Calculated properties

## α-cristobalite SiO$_2$(101) with a trimethylsiloxy grafting density of 2.4 nm⁻² and 2.4 OH groups per nm², band of the symmetric C-H stretch of CH3 bonded to Si (5 modes per cell) at the reacting site after the step O-H* + SiMe3(NMe2) → O-SiMe3* + HNMe2, 1.6 nm² surface cell
GGA-PBEsol results
remark: such values missed their lab check in r2SCAN+rVV10; one of several forms of this termination; the product may have lower forms
intensity-weighted band centre (harmonic): 2952 cm-1

## clean (-111) surface of HfO$_2$ in the monoclinic phase, gain peak (mostly the antisymmetric deformation of CH3 bonded to N; the higher in wavenumber of 2 such) in the infrared difference spectrum (after less before, reacting groups only, field normal to the surface, 20 cm-1 line width) of the step SiMe2(NMe2)2 → SiMe2(NMe2)* + NMe2*, 1.3 nm² surface cell
r2SCAN+rVV10 results
remark: such values missed their lab check in r2SCAN+rVV10; the product may have lower forms
harmonic normal-mode frequency: 1499 cm-1

## surface-hydroxylated α-Al$_2$O$_3$(0001) with bridge-bonded OH at an areal density of 15.3 nm⁻², band of the O-H stretch of weakly hydrogen-bonded OH bonded to two Al (mixed with the O-H stretch of hydrogen-bonded OH bonded to two Al; one mode per cell) at the reacting site after the step O-H* + SiH2Cl2 → O-SiH2Cl* + HCl, 1.4 nm² surface cell
r2SCAN+rVV10 results
remark: such values missed their lab check in r2SCAN+rVV10; the product may have lower forms
harmonic normal-mode frequency: 3795 cm-1
harmonic wavenumber with deuterium substituted for hydrogen: 2763 cm-1

## amorphous InGaZnO$_4$ surface with 6.9 OH groups per nm², band of the bend of OH bonded to Ga and W (the higher in wavenumber of 2 such; one mode per cell) at the reacting site before the step O-WF5* + H2O → O-WF4(OH)* + HF (earlier: WF6 binds at O-H and loses F as HF), 1.2 nm² surface cell
rev-vdW-DF2 results
remark: such values missed their lab check in r2SCAN+rVV10; one small patch, and a learned potential made the glass
harmonic normal-mode frequency: 914 cm-1

## β-Si$_3$N$_4$(0001) with surface densities of 6.0 nm⁻² for NH$_2$ and 6.0 nm⁻² for NH, band of the symmetric N-H stretch of hydrogen-bonded NH2 bonded to Si (one mode per cell) at the reacting site after the step N-H* + Ru(EtCp)(dmpd) → N-Ru(EtCp)* + Hdmpd (dmpd = 2,4-dimethylpentadienyl), 1.5 nm² surface cell
r2SCAN+rVV10 results
remark: such values missed their lab check in r2SCAN+rVV10; the product may have lower forms
harmonic normal-mode frequency: 3421 cm-1
harmonic wavenumber with deuterium substituted for hydrogen: 2477 cm-1

## clean (110) surface of molybdenum, gain peak (mostly the C-H stretch of CH3 bonded to Mo and Si) in the infrared difference spectrum (after less before, reacting groups only, field normal to the surface, 20 cm-1 line width) of the step SiMe3(NMe2) → SiMe3* + NMe2*, 1.1 nm² surface cell
r2SCAN+rVV10 results
remark: such values missed their lab check in r2SCAN+rVV10; the product may have lower forms
harmonic normal-mode frequency: 3020 cm-1

## GaN(10-10) surface with each top-layer Ga capped by one NH$_2$ and each top-layer N by one H, band of the N-H stretch of weakly hydrogen-bonded NH bonded to three Ga (one mode per cell) at the reacting site after the step N-H* + HfCl4 → N-HfCl3* + HCl, 1.0 nm² surface cell
rev-vdW-DF2 results
remark: the product may have lower forms
harmonic normal-mode frequency: 3249 cm-1

## clean (0001) surface of ruthenium, band of the Si-C stretch of CH3 bonded to Si (one mode per cell) at the reacting site before the step Cl* + SiMe3* → SiMe3Cl (earlier: SiMe3Cl dissociates at its bond to Cl), 1.0 nm² surface cell
r2SCAN+rVV10 results
remark: such values missed their lab check in r2SCAN+rVV10
harmonic normal-mode frequency: 666 cm-1